compound & symmetry & method & calculated energy gap [eV] \\
\hline
NaC & Fm-3m & LAK & 0.0 \\